Simulation summary

GAM run on PtWZr6 (space group I4/mmm) finished: density of states within about 0.2 eV of the Fermi level = 1.285 states/eV per atom
PBEsol run on SrLaAu2P2 (space group P-3m1) finished: lowest optical phonon at the zone centre (negative if imaginary) = 62.03 cm⁻¹, resistivity from phonons at 300 K (in the basal plane) = 55.77 μΩ cm, resistivity from phonons at 300 K (along c) = 216.8 μΩ cm, electron-phonon coupling constant λ = 0.366, electrons' mean free path at 300 K = 4.556 nm
PBEsol run on Sn2Ti2TeS3Se4 (space group P1) finished: transverse speed of sound in a polycrystal = 1.446 km/s, elastic Debye temperature = 157.3 K
PET-OMAD-S (machine-learned potential) run on Ru2Nb (space group P-6m2) finished: elastic constant C44 = 35.49 GPa, Poisson's ratio (Hill average) = 0.393, longitudinal speed of sound in a polycrystal = 5.334 km/s, transverse speed of sound in a polycrystal = 2.238 km/s, elastic Debye temperature = 308.0 K